Calculated properties

Task: estimate the r2SCAN+U result for α-chromic phosphate.
Answer: energy of formation -2.47 eV per atom

Task: estimate the HSE06 result for TlPd$_2$Se$_3$ (space group No. 164).
Answer: theoretical band gap 0.55 eV

Task: estimate the optB86b-vdW result for Mg$_5$In$_3$ (space group No. 69).
Answer: net moment 0.00 μB per atom

Task: estimate the r2SCAN+rVV10 result for MnInAlS$_4$ (space group No. 160).
Answer: shear modulus 19 GPa and Young's modulus 49 GPa

Q: What does r2SCAN give for Cs2CdSnTe4 (space group I-42m)?
A: The lattice thermal conductivity in its best direction at 300 K by the Boltzmann equation in r2SCAN is 1.24 W/(m K).

Task: estimate the HSE06 result for rubidium polyphosphate (space group No. 62).
Answer: theoretical least direct gap 6.58 eV, density 2.99 g/cm³ and energy above competing phases 9 meV/atom

Q: What does r2SCAN give for the (11-23) surface of Sr3NiIrO6 (space group R-3c) (remark: perhaps lowered by a distortion)?
A: The surface energy is 1.03 J/m².

Task: estimate the r2SCAN result for Ni2Se (space group Cmcm).
Answer: density 6.78 g/cm³, energy above competing phases 50 meV/atom, cohesive energy 4.14 eV/atom and states at Fermi level 0.68 per eV per atom

Q: What does r2SCAN give for the (021) surface of RbCO2N4 (space group C2/c)?
A: The surface energy is 0.17 J/m².

Q: What does AMSET without the carriers' screening of phonons (r2SCAN's bands fitted to HSE06's, with spin-orbit coupling) give for CdInAsS (space group No. 160)?
A: The mobility of holes at 600 K by AMSET is 50 cm²/(V s), the peak power factor with holes at 600 K by AMSET is 10.3 μW/(cm K²), the Seebeck coefficient with 10¹⁹ holes per cm³ at 600 K by AMSET is 296 μV/K, the peak figure of merit with holes at 600 K for an assumed lattice is 0.33, the mobility of holes at 600 K by AMSET along the second-best axis is 73 cm²/(V s) and the rate at which polar phonons scatter holes in the pure crystal at 600 K is 80.2 per ps.

Task: estimate the r2SCAN with independent particles and HSE06's gap, where absorption reaches 1 per μm result for ScInSe$_2$ (space group No. 166) (remark: by direct transitions alone, 1.48 eV above the indirect gap).
Answer: photon energy at which absorption reaches 1 per μm 2.02 eV

Task: estimate the r2SCAN result for AgCdCr$_4$Se$_8$ (space group No. 216).
Answer: energy of formation -0.74 eV per atom

Task: estimate the r2SCAN+rVV10 result for Ag$_2$BeSnTe$_4$ (space group No. 82).
Answer: energy of formation -0.21 eV per atom

Task: estimate the r2SCAN+rVV10 result for the Ga$_4$SnSe$_7$(010) surface (space group No. 7).
Answer: ionization potential 5.73 eV

Task: estimate the r2SCAN result for the Sr$_5$Al$_6$(100) surface (space group No. 12) (remark: perhaps lowered by a distortion).
Answer: surface energy 0.37 J/m²

Task: estimate the r2SCAN result for the MgSnAsP(101) surface (space group No. 24).
Answer: surface energy 0.79 J/m²

Task: estimate the r2SCAN result for Y$_3$GaO$_6$ (space group No. 36).
Answer: lattice thermal conductivity in r2SCAN at 300 K in the best direction 7.23 W/(m K)

Q: What does r2SCAN give for NaPt$_2$Se$_3$ (space group No. 186)?
A: The lattice thermal conductivity along a at 300 K by the Boltzmann equation in r2SCAN is 3.80 W/(m K), the lattice thermal conductivity along b at 300 K by the Boltzmann equation in r2SCAN is 3.80 W/(m K), the lattice thermal conductivity along c at 300 K by the Boltzmann equation in r2SCAN is 0.45 W/(m K), the free path beyond which half of the heat is carried at 300 K by the Boltzmann equation in r2SCAN is 37.0 nm, the mean lattice thermal conductivity with one isotope of each element at 300 K by the Boltzmann equation in r2SCAN is 2.73 W/(m K) and the share of the heat-carrying phonons' scattering that is by four-phonon collisions at 300 K by the Boltzmann equation in r2SCAN is 9.0 %.

Q: What does HSE06 with independent particles, at long wavelengths give for Bi2WO6 (space group C2/m)?
A: The long-wave birefringence by independent particles on HSE06's bands is 0.066 and the long-wave refractive index by independent particles on HSE06's bands is 2.34.

Task: estimate the r2SCAN result for Ag$_3$Al$_4$ (space group No. 166).
Answer: density 6.22 g/cm³, energy above competing phases 14 meV/atom, cohesive energy 3.30 eV/atom and states at Fermi level 0.29 per eV per atom

Q: What does PBEsol give for the (100) surface of rock-salt ScSe (space group Fm-3m)?
A: The work function is 3.27 eV.

Task: estimate the r2SCAN result for Zr$_2$TcIn (space group No. 123).
Answer: volume 19.9 Å³ per atom

Q: What does evGW0 from r2SCAN give for MgGa2SnN4 (space group I-42m)?
A: The least direct gap by evGW0 is 2.75 eV.

Q: What does PBEsol give for the (211) surface of TbCu2In (space group Fm-3m)?
A: The work function is 3.73 eV.